SiF2 adsorbed on α-quartz SiO2(0001) with 9.7 geminal silanols per nm², coverage 0.70 per nm², intact by r2SCAN+rVV10 (remark: this method missed its lab check) => adsorption energy E_ads (negative = exothermic) -0.71 eV
atomic F adsorbed on Si(111), with one F on each top Si atom, adsorbate density 0.87 nm^-2 by HSE06-D3//r2SCAN+rVV10 (remark: not checked against measurements; an idealized termination; a bond of the surface opens) => adsorption energy E_ads (negative = exothermic) -3.24 eV, E(adsorbate/surface) − E(surface) − ½E(F2) -2.47 eV